{"formula": "gas-phase reaction Ru(EtCp)(dmpd) + H2O → Ru(EtCp)(OH) + Hdmpd", "case": "dmpd: 2,4-dimethylpentadienyl", "xc": "transition-state theory on ωB97M-V//PBE0-D3(BJ)", "remark": "not checked against measurements; the saddle lies below the separated products; the barrier from the reactants' complex may be much higher", "log10(k′/s⁻¹), with k′ the pseudo-first-order rate constant at 100 Pa co-reactant and 200 °C": -9.4, "log10(k′/s⁻¹), with k′ the pseudo-first-order rate constant at 100 Pa co-reactant and 300 °C": -6.9, "log10(k′/s⁻¹), with k′ the pseudo-first-order rate constant at 100 Pa co-reactant and 400 °C": -5.5}
{"formula": "gas-phase reaction SrCp2 + NH3 → SrCp(NH2) + CpH", "xc": "transition-state theory on PBE0-D3(BJ)//ωB97M-V", "remark": "not checked against measurements; the saddle lies below the separated products; the barrier from the reactants' complex may be much higher", "log10(k′/s⁻¹), with k′ the pseudo-first-order rate constant at 100 Pa co-reactant and 200 °C": -9.0, "log10(k′/s⁻¹), with k′ the pseudo-first-order rate constant at 100 Pa co-reactant and 300 °C": -6.0, "log10(k′/s⁻¹), with k′ the pseudo-first-order rate constant at 100 Pa co-reactant and 400 °C": -3.9}